First-principles data

1. HfTi2Cu4Si4 (space group Imm2), +0.5% biaxial strain in the (010) plane: PBEsol D(E) averaged from about 0.4 eV below to about 0.4 eV above E_F 0.509 states/eV per atom, E_strained − E_unstrained 0.357 meV/atom, average in-plane normal stress (+ tensile, − compressive) 1.432 GPa
2. Pt₃S₄ (platinum sulfide) (space group C2/m): SCAN+rVV10 cell volume per atom 16.9 Å³/atom
3. KNaLiNiO₂ (space group I4̄m2): PET-OMat-S (machine-learned potential) softest optical mode frequency at q = 0 (negative if unstable) -146.2 cm^-1
4. Ti₃TaAl₂C₂ (titanium tantalum aluminum carbide) (space group P3m1), +1.5% biaxial strain in the (10-10) plane: WC D(E) averaged from about 0.2 eV below to about 0.2 eV above E_F 0.372 states/eV per atom